DFT results

We ran vdW-DF-C09 on TaNb$_{2}$Au$_{6}$Ga$_{3}$ [Cmmm, no. 65] (remark: doubtful: it includes the strain energy of another functional's geometry) and found that its E$_{form}$ is -0.13 eV/atom.

When Mg$_{2}$Co$_{3}$As [R-3m, no. 166] is calculated with HSE06 hybrid DFT (remark: doubtful), the E$_{form}$ is -0.21 eV/atom.

When LuScN$_{2}$ [Cmmm, no. 65] is calculated with SCAN (remark: doubtful: it includes the strain energy of another functional's geometry), the E$_{form}$ is -2.14 eV/atom.

When LaZrB$_{4}$ [P6/mmm, no. 191] is calculated with DFT-LDA, the E$_{form}$ is -0.70 eV/atom.

We ran HSE06 hybrid DFT on Ag$_{3}$AuC$_{4}$N$_{4}$S$_{4}$ [Pm, no. 6] and found that its E$_{form}$ is 0.26 eV/atom.

As measured, SnO2 (P42/mnm) has a formation enthalpy of -577.6 kJ/mol (298 K). When SnO$_{2}$ [Cc, no. 9] is calculated with DFT-LDA (remark: doubtful: it includes the strain energy of another functional's geometry), the E$_{form}$ is -1.52 eV/atom.

When Sr$_{2}$CuZn [R3m, no. 160] is calculated with DFT-LDA (remark: doubtful: it includes the strain energy of another functional's geometry), the E$_{form}$ is -0.11 eV/atom.

We ran DFT (PBEsol) on InGa$_{3}$AlSb$_{5}$ [Imm2, no. 44] and found that its E$_{form}$ is -0.10 eV/atom.

We ran r²SCAN+D3(BJ)-ATM on Ta5Cu [Cmmm] and found that its E$_{form}$ is 0.12 eV/atom.

When AuPdSn [Imm2] is calculated with r2SCAN meta-GGA, the E$_{form}$ is -0.20 eV/atom.

We ran r2SCAN meta-GGA on VSiSb [P4/nmm, no. 129] and found that its E$_{form}$ is -0.29 eV/atom.

When W2IrPt [P4/mmm] is calculated with HSE06 hybrid DFT (remark: doubtful: it includes the strain energy of another functional's geometry), the E$_{form}$ is -0.28 eV/atom.